Ti substituting for Al at the Σ5 (310)[001] symmetric tilt grain boundary in L12 Al3Sc, solute concentration per unit boundary area: 0.95 nm⁻² by DFT (PBEsol) (remark: not checked against measurements) -> energy of segregation from the same kind of site in bulk Al3Sc to the most stable site (negative if bound) -1.42 eV